r2SCAN on HSE06 geometries run on ordered Hf0.5Zr0.5O2 (space group Pc), C_O, polar orthorhombic phase, Hf and Zr in alternate (001) planes, charge +1, spin 1/2, on the O site with 2 Hf and 2 Zr at a mean 2.19 Å, about C1 symmetry, nucleus: O with 2 Zr at 2.04 to 2.18 Å and 1 Hf at 2.10 Å, 2.72 Å from the atom with the most spin (remark: this charge is never the stable one) finished: oxygen-17 quadrupole coupling constant (QCC) = 1.32 MHz, spin density integrated over the atom's Voronoi cell = 0.035 electrons
RPBE//rev-vdW-DF2 run on AlCl3I on the Al-terminated (110) surface of Al3Ta (remark: the same calculation in rev-vdW-DF2 missed its lab check; some starts fell apart, so it may be short-lived) finished: ΔE_form (ref. Al(s), HCl(g), HI(g), H2(g)) = -4.98 eV
ωB97M-V//ωB97X-D3(BJ) run on gas-phase dissociative electron attachment e⁻ + Ir(C5Me5)(CO) → Ir(CO) + C5Me5⁻ (remark: not checked against measurements; a ground state's spin is unsure) finished: thermochemical threshold Eth(0 K) = 2.01 eV
LAK on r2SCAN geometries run on InGaZnO4 (amorphous, quench rate = 3 K/ps), Ga atom (bonded to 5 O; 4.00 Å from the defect) at interstitial H (charge -1; as a hydroxyl; nearest metals Ga at 2.4 Å, Ga at 2.4 Å, In at 2.6 Å, In at 2.7 Å and In at 2.9 Å) (remark: such values missed their lab check; a learned potential made the glass; metals trap two of the electrons, and in HSE06 such forms are almost never as stable as charge +1) finished: ⁷¹Ga quadrupole coupling C_Q (eQV_zz/h) = -19.6 MHz
B3LYP-D4/C-PCM run on sixth transition state in the aqueous cleavage of the Si-N bond of Si(NHSiH3)2F-NHSiH3 (a cluster model of silicon nitride) by water (helped by H2SO4), 3 further explicit waters, etchant at 1 mol/L, its parts already together, associative path; at this point: Si-N breaks finished: d(Si–N) for the bond to the leaving group = 2.623 Å, imaginary frequency magnitude = 102 cm^-1
ωB97X-D3(BJ) run on gaseous Ni(CO)(PMe3), name: carbonyl(trimethylphosphine)nickel finished: ZPE = 3.345 eV
BEEF-vdW on rev-vdW-DF2 geometries run on bare (001)-oriented monoclinic WO3 surface, ordered monolayer of the thiol C12H26S (R-SH → RS* + H*, R = dodecyl, H* on a surface anion), surface density 3.69 molecules per nm², 2 in each cell (remark: not checked against measurements; protons moved, so the layer isn't quite the equation's product) finished: average reaction energy per adsorbate (uncoated surface and gas as reference, negative = favourable) = -1.32 eV
PBE0-D3(BJ)//ωB97X-D3(BJ) run on gaseous Ir(SiH3)(CO)3, name: tricarbonyl(silyl)iridium (remark: not checked against measurements) finished: vertical ionization energy = 8.72 eV, adiabatic ionization energy = 8.34 eV, vertical electron affinity = 1.59 eV, adiabatic electron affinity (AEA) = 2.04 eV, anion vertical electron detachment energy (VEDE) = 2.73 eV
HSE06 ΔSCF on r2SCAN+rVV10 geometries run on clean AlN(10-10), C atom (in C3H7O; bonded to 3 H and C; C-C 1.54 Å) of reacted iPrOH (split into C3H7O (on Al) and H (on N)), adsorbate coverage of 1.08 per nm² (remark: its lab check passed, but had no case like this; other products may be lower) finished: C 1s binding energy (referenced to the vacuum level of the adsorbate-free surface, calibrated to one measured line) = 289.62 eV
CCSD(T) with measured sublimation enthalpies run on reaction Rh(C2H4)2Cp(g) + 9/2 N2H4(g) → Rh(s) + 9 HCN(g) + 11 H2(g) finished: ΔrH(298 K) = 5.43 eV
r2SCAN+rVV10 run on benzotriazole adsorbed on bare θ-TaN(0001), ending in Ta, undissociated, 1.12 molecules/nm² (remark: the surface is metastable, as it has a lower form) finished: surface preparation energy (distortion to the adsorption geometry) = 0.50 eV, deformation energy of the adsorbate = 5.55 eV, adsorbate-surface interaction energy E_int at the adsorbed geometry = -11.62 eV, dispersion component of the adsorption energy from the nonlocal correlation functional = -0.95 eV
rev-vdW-DF2 on r2SCAN+rVV10 geometries run on low-k organosilicate glass (SiCOH) with a 2:3 CH3:Si ratio (Si27C18O45H54 supercell), one Kr atom, at one supercell's bottleneck, with a closest Kr–H contact of 2.74 Å and its centre 1.68 Å from the nearest atom of the empty host (remark: not checked against measurements; the glass is a bond-switching model) finished: permeation energy barrier ΔE_perm (top of the easiest pathway through the glass, with the free gas as zero) = 0.44 eV, migration barrier from the lowest-energy site to the highest saddle point on the most favorable path through the glass = 0.68 eV
DFT-HSE06 run on HfO2 on GaN(0001), Ga atom (bonded to 1 O at 1.89 Å and 3 N at 1.94 to 1.97 Å; 0.8 Å into the GaN from the interface at the Ga face (0001) of GaN) in a stack (remark: one small model of the interface) finished: q_Ga (IAO, ground state) = 0.92 e
a collision-limit estimate on PBE0-D3(BJ) run on gas-phase reaction BMe2(OSiH3) → BMe2 + OSiH3 (remark: not checked against measurements) finished: log10 of the upper limit to the high-pressure-limit rate constant (s⁻¹) at 200 °C = -47.5, log10 of the upper limit to the high-pressure-limit rate constant (s⁻¹) at 300 °C = -35.9, log10 of the upper limit to the high-pressure-limit rate constant (s⁻¹) at 400 °C = -27.7
DFT-r2SCAN run on thallium at the Σ9 (221)[1-10] symmetric tilt grain boundary in fcc gold, areal solute density 1/0.77 nm⁻² (remark: this method missed its lab check) finished: segregation energy at the most stable site, relative to a substitutional site in bulk Au (negative = favorable segregation) = -0.42 eV
PBEsol (partly with r2SCAN force constants) + T-matrix run on β-trisilicon tetranitride (space group P6_3/m), Hf_Si, zero net charge (remark: not checked against measurements; this method makes the pure crystal's conductivity far too high) finished: phonon-scattering resonance frequency f_res = 2.5 THz